According to r²SCAN on r²SCAN+rVV10 geometries, one CH4 molecule in a-GeS2 (remark: not checked against measurements; a learned potential made the glass) has an insertion energy at the most favorable site (from the gas phase, negative when bound, median across 5 cells) of -0.04 eV.